First-principles data

With r²SCAN+rVV10, we obtain for the (100) CdBaSbF surface [P4/nmm, no. 129] (outermost layer CdBaSbF, subsurface CdBaSbF, from the bulk band edges) an ionization energy of 3.47 eV. With r2SCAN, we obtain for As on Si's site next to Te on Si's site in diamond cubic Si [Fd-3m] a transition level above valence band (+2/+1) of -0.11 eV. Calculations on Fᵢ in GaN (in the growth that favours it most) with r²SCAN with HSE06 band edges yield a formation energy with Fermi level at valence band top (charge +1) of 4.48 eV and a formation energy with Fermi level at valence band top (charge -1) of 5.63 eV. With r2SCAN, we obtain for the (001) Ti₂Zr₂GeSi surface [P4mm, no. 99] (outermost layer Zr, subsurface Ge and, on the other side, outermost layer Zr, subsurface Si) a mean surface energy of 1.85 J/m² and a mean tensile surface stress averaged over directions of -1.0 N/m. With r2SCAN, we obtain for a disordered solid solution of Al₁.₂₅Ga₀.₇₅O₃ [R-3c, no. 167] a mean nearest neighbour distances (Ga–O) of 1.99 Å and a mean nearest neighbour distances (Al–O) of 1.92 Å. With HSE06, we obtain for Ti on Nb's site in LaNbO4 [I41/a] a transition level above valence band (+2/+1) of 0.67 eV, a transition level below conduction band (+2/+1) of 5.11 eV, a transition level above valence band (+1/-1) of 1.27 eV and a transition level below conduction band (+1/-1) of 4.50 eV. Calculations on Sn_Cd in SnCdAg₂S₄ [Pc, no. 7] with HSE06 (remark: further charges may be stable) yield a transition level above valence band (+2/0) of 0.87 eV and a transition level below conduction band (+2/0) of 0.72 eV. Calculations on the (100) surface of Ca4AsNSe [I4mm] (ending in Ca4AsNSe over Ca4AsNSe) with r2SCAN yield a filled surface states above valence top of 0.20 eV and a tensile surface stress averaged over directions of 0.4 N/m. With r2SCAN, we obtain for the (0001) shandite-type In₂Co₃S₂ surface (outermost layer half a layer of In, subsurface S) a work function of 4.85 eV. With HSE06, we obtain for the (110) Sc₂Ba₂O₅ surface [Pbam, no. 55] (outermost layer O, subsurface BaSc, from the bulk band edges) an electron affinity of 0.91 eV. With r²SCAN+U, we obtain for the (0001) SrNi₂As₂O₈ surface [R-3, no. 148] (outermost layer half a layer of Sr, subsurface O) a moment within spheres of topmost atoms (Ni) of 1.71 μB. With r²SCAN with HSE06 band edges, we obtain for Sb on Ge's site in Sr7GeN6 [Pbcn] (in equilibrium with the phases into which the crystal would decompose) a formation energy with Fermi level at valence band top (charge +1) of 1.74 eV, a formation energy with Fermi level at valence band top (charge 0) of 3.88 eV and a formation energy with Fermi level at valence band top (charge -1) of 6.51 eV. With r2SCAN, we obtain for the (0001) surface of Sc4Zn2InGa [R-3m] (ending in Sc over Ga and, on the other side, ending in Zn over Sc) a mean surface energy of 1.46 J/m² and a mean tensile surface stress averaged over directions of 0.9 N/m. With r2SCAN, we obtain for the (100) Cr₄GaS₈ surface [F-43m, no. 216] (outermost layer 2 S, subsurface Cr₂S₂) a surface energy of 0.37 J/m². With HSE06, we obtain for W_Nb in NbLaCa₂O₆ [Pc, no. 7] a transition level above valence band (+1/0) of 3.88 eV, a transition level below conduction band (+1/0) of 1.22 eV, a transition level above valence band (0/-1) of 4.39 eV and a transition level below conduction band (0/-1) of 0.71 eV. Calculations on Sn_Bi in BiYO₃ [Pnma, no. 62] with DD-RSH-CAM yield a transition level above valence band (+1/-1) of 2.46 eV and a transition level below conduction band (+1/-1) of 2.07 eV. With HSE06, we obtain for the (01-12) surface of Ba3LaIrO6 [R-3c] (ending in half a plane of BaLa over O, from the bulk band edges) (remark: The ionisation energy lies outside the usual range, so it may be wrong) an electron affinity of -1.41 eV. With r2SCAN, we obtain for the (01-12) GaInZnO₄ surface [R3m, no. 160] (outermost layer half a layer of In, subsurface O) a mean surface energy of 1.63 J/m² and a mean tensile surface stress averaged over directions of -0.6 N/m. With HSE06, we obtain for V_Si in stannite ZnCu₂SiTe₄ [I-42m, no. 121] a transition level above valence band (-2/-3) of 0.88 eV and a transition level below conduction band (-2/-3) of 0.26 eV. Calculations on Naᵢ in Na₂RbBO₃ [Pmmn, no. 59] with HSE06 yield a transition level above valence band (+1/0) of 4.70 eV and a transition level below conduction band (+1/0) of 0.15 eV. With r2SCAN, we obtain for the (10-1) ordered Hf₀.₇₅Zr₀.₂₅O₂ surface [P1, no. 1] (outermost layer 2 O, subsurface O and Zr, from the bulk band edges) an electron affinity of 1.61 eV. With HSE06, we obtain for the (0001) IrMnBaO₆ surface [P312, no. 149] (outermost layer half a layer of Ba, subsurface 3 O, from the bulk band edges) an ionization energy of 3.96 eV. With r²SCAN with HSE06 band edges, we obtain for Hᵢ in K₂GeI₆O₁₈ [R-3, no. 148] an emission width at 300 K (hole capture at charge -1) of 0.59 eV. Calculations on the (100) surface of celestine (SrSO4) [Pnma] (ending in O over S, 2 O and Sr) with r2SCAN yield an outer atoms move out from slab middle (O) of 0.18 Å. With HSE06, we obtain for O_P in Ga₂Sr₃P₄ [C2/c, no. 15] (site 8f at 0.16 0.08 0.58) a transition level above valence band (+1/0) of 1.12 eV, a transition level below conduction band (+1/0) of 0.66 eV, a transition level above valence band (0/-1) of 1.14 eV and a transition level below conduction band (0/-1) of 0.64 eV. With r²SCAN+rVV10 with HSE06 band edges, we obtain for S on Hg's site in Rb2Hg3S4 [Ibam] (site 8g at 0 0.34 0.25) (remark: further charges may be stable; From another starting structure this defect rearranged the whole cell, so a lower form exists, its energies are upper limits, and its levels may be wrong) a transition level above valence band (+2/+1) of 0.68 eV, a transition level below conduction band (+2/+1) of 2.05 eV, a transition level above valence band (+1/0) of 1.06 eV and a transition level below conduction band (+1/0) of 1.67 eV. With r²SCAN+U, we obtain for a disordered solid solution of Sr₀.₇₅Ca₀.₂₅V₄O₉ [P4/n, no. 85] a mixing energy of 1.8 meV/atom, an interaction parameter of 0.134 eV per shared site, a net spin moment of 0.00 μB/atom, a density of 3.87 g/cm³ and a volume above Vegard's law of -0.5 %. With r2SCAN, we obtain for a random alloy of LaCu0.875Ga0.125O3 [R-3c] a mean nearest neighbour distances (Cu–O) of 1.95 Å and a mean nearest neighbour distances (Ga–O) of 1.96 Å. With r2SCAN, we obtain for the (100) ZnCdMg₃₀O₃₂ surface [P4/mmm, no. 123] (outermost layer Mg₈O₈, subsurface Mg₈O₈ and Mg₈O₈, from the bulk band edges) an ionization energy of 4.69 eV. Calculations on the (111) CrScY₂S₆ surface [P2₁/c, no. 14] (outermost layer S, subsurface 3 S) with r2SCAN yield a filled surface states above valence top of 0.11 eV and a tensile surface stress averaged over directions of 0.8 N/m. With r²SCAN+rVV10, we obtain for Sn and Sr on each other's sites in Sr2SnS4 [Ama2] (charge: 0) an energy to exchange two nearby atoms of 2.30 eV. With r²SCAN+rVV10, we obtain for the (100) Na(CH₄ON₂)Cl·H₂O surface [C2, no. 5] (outermost layer H, subsurface H and N, from the bulk band edges) an electron affinity of 0.14 eV.